r2SCAN+rVV10 gives Cs2S2 (Immm) a ρ_calc of 3.30 g/cc, a ΔE vs. competing phases of 12 meV atom⁻¹ and a cohesive energy Ec of 3.08 eV atom⁻¹. Experiment gives it a density of 3.83 g/cm³. DFT (r2SCAN) gives Zr₆FeAl₂ (P6̄2m) (no spin) a bulk modulus of 108 GPa. DFT (PBE) gives D022 titanium trialuminide (I4/mmm) a mean atomic volume of 16 Å³ per atom. DFT (r2SCAN) predicts that Mn₂Ni₃Si (P6₃/mmc) has a calculated band-gap energy of 0.0 eV. DFT (r2SCAN) predicts that KIr₂B (P4/mmm) has a maximum local magnetic moment of 0.41 μB, a spontaneous magnetization of 0.00 T, an absolute spin polarisation at the Fermi level of 0.0 % and a lowest energy among non-FM spin configurations, referenced to FM of -0.5 meV per magnetic atom. r2SCAN+U gives cubic zirconium(IV) molybdate (P2₁3) a bulk modulus of 88 GPa. As measured, ZrMo2O8 (α, P-31c) has a bulk modulus of 17 GPa. DFT (r2SCAN) gives KAu(CN)₂ (R3̄m) a net spin moment of 0.0 μ_B/atom. DFT (PBE) predicts that CaPdSn (P6̄2m) has a net spin moment of 0.0 μ_B/atom. DFT (r2SCAN) gives YZrCu2Al (P42/mnm) a ρ_calc of 6.04 g/cc, a ΔE vs. competing phases of 57 meV atom⁻¹, a cohesive energy Ec of 4.56 eV atom⁻¹ and a density of states at the Fermi energy of 0.40 per eV per atom. r2SCAN+rVV10 predicts that Na₂Sr₂AsCl₃ (R3̄m) has a calculated band-gap energy of 1.2 eV. DFT (r2SCAN) predicts that Mn₂Ir (Cmcm) has a maximum local magnetic moment of 3.68 μB, a spontaneous magnetization of 0.00 T, an absolute spin polarisation at the Fermi level of 0.0 % and a lowest energy among non-FM spin configurations, referenced to FM of -404 meV per magnetic atom. hybrid DFT (HSE06) predicts that rubidium trichlorostannate (R3m) has a calculated band-gap energy of 2.4 eV.